tungsten mononitride (WN) in P6₃mc, hexagonal, +2% strain applied along the [0001] axis
functional: DFT-r2SCAN
density of states within about 0.4 eV of the Fermi energy: 0.401 states/eV per atom